## Ti3TaIn2 [P4/mmm]
MACE-MPA-0 (machine-learned potential) results
remark: without LO-TO splitting
highest zone-center phonon: 221 cm⁻¹